First-principles data

[time-dependent r2SCAN] AcPt₂In [P6₃/mmc]: main peak of electron energy loss by TDDFT = 26.2 eV